Computed values

| Crystal | Case | Theory | Remark | Result |
|---|---|---|---|---|
| α-cristobalite SiO2(101) with 4.9 single silanols per nm² | etch step (*O)SiF3 + CF2(g) → SiF3-CF2-*O (CF2 inserting into the Si-O back bond; once the site has reacted with 2 HF), 1.63 nm² cell | r2SCAN+rVV10 | not checked against measurements | binding energy of the reactant to the surface (negative if bound) -0.41 eV; ΔE_rxn from isolated reactants to product -0.89 eV; reaction energy E_rxn of product formation at the best site located, referenced to infinitely separated reactants -1.07 eV |
| (111) face of silicon with one hydrogen atom chemisorbed on every outermost atom | reaction Si-H* + InMe3 → Si-InMe2* + CH4 (ligand exchange on a hydrogen-ended surface), cell area 1.15 nm² | RPBE//r2SCAN+rVV10 | not checked against measurements | initial-state adsorption energy ΔE_ads (negative if energetically favourable) 0.18 eV; E(separated products) − E(separated reactants) -0.85 eV; energy change on going from infinitely separated reactants to surface-bound products, before any desorb -0.69 eV; ΔE for desorption of the volatile product -0.16 eV |